Simulation summary

Si(CH3)3(OC(CH3)(CHC(CH3)(O))) adsorbed on the Pt(111) surface by rev-vdW-DF2 => adsorption zero-point energy difference, adsorbed minus free state -0.01 eV, q_Bader(ads) 0.06 e, work function shift on adsorption at 1 adsorbate per 1.69 nm² -1.16 eV, highest-frequency harmonic mode of the adsorbate 3058 cm⁻¹
CH3NC(CH3)NCH2 adsorbed on the (10-11) facet of Ni2Al3 with Al as the terminating layer by rev-vdW-DF2 => adsorption zero-point energy difference, adsorbed minus free state 0.07 eV, q_Bader(ads) -1.63 e, work function shift on adsorption at 1 adsorbate per 1.21 nm² -0.58 eV, highest-frequency harmonic mode of the adsorbate 3062 cm⁻¹
cyclic fragment cyclo[CH(SiI3)CHCHCHCH] adsorbed at the Si/Ti-terminated (131) facet of C54-TiSi2, with a < b < c by rev-vdW-DF2 (remark: some starts fell apart, so it may be short-lived) => adsorption zero-point energy difference, adsorbed minus free state -0.03 eV, q_Bader(ads) -0.83 e, work function shift on adsorption at 1 adsorbate per 1.11 nm² 0.12 eV, highest-frequency harmonic mode of the adsorbate 3135 cm⁻¹
Al(CH3CH(CH2)CH3)2I adsorbed on Al-terminated D023-ZrAl3(110) by rev-vdW-DF2 (remark: some starts fell apart, so it may be short-lived) => adsorption zero-point energy difference, adsorbed minus free state 0 eV, q_Bader(ads) -0.95 e, work function shift on adsorption at 1 adsorbate per 2.45 nm² -0.09 eV, highest-frequency harmonic mode of the adsorbate 3002 cm⁻¹
CH3 adsorbed on Rh(100) by rev-vdW-DF2 => adsorption zero-point energy difference, adsorbed minus free state 0.1 eV, q_Bader(ads) -0.17 e, work function shift on adsorption at 1 adsorbate per 1.16 nm² -0.24 eV, highest-frequency harmonic mode of the adsorbate 3013 cm⁻¹
CH2CCH2 adsorbed on the (100) facet of NiAl with Al as the terminating layer by rev-vdW-DF2 => adsorption zero-point energy difference, adsorbed minus free state 0.05 eV, q_Bader(ads) -1.58 e, work function shift on adsorption at 1 adsorbate per 1.0 nm² -0.17 eV, highest-frequency harmonic mode of the adsorbate 3002 cm⁻¹
AlH2(dmap) adsorbed on Al/Cu-terminated θ-CuAl2(101), dmap: 1-dimethylamino-2-propoxide by rev-vdW-DF2 (remark: a bond is so stretched that an adsorbate may be little more than its pieces) => adsorption zero-point energy difference, adsorbed minus free state 0 eV, q_Bader(ads) -0.16 e, work function shift on adsorption at 1 adsorbate per 1.41 nm² -1.50 eV, highest-frequency harmonic mode of the adsorbate 3045 cm⁻¹
Co(acac)2 adsorbed on Al/Co-terminated CoAl(110), acac: acetylacetonate by rev-vdW-DF2 (remark: the program warned about an electronic state) => adsorption zero-point energy difference, adsorbed minus free state -0.06 eV, q_Bader(ads) -2.93 e
CH3I/ScSi(010) (Sc/Si-terminated, axis convention c < a < b) by rev-vdW-DF2 => adsorption zero-point energy difference, adsorbed minus free state -0.01 eV, q_Bader(ads) -0.27 e, work function shift on adsorption at 1 adsorbate per 1.16 nm² -0.16 eV, highest-frequency harmonic mode of the adsorbate 3105 cm⁻¹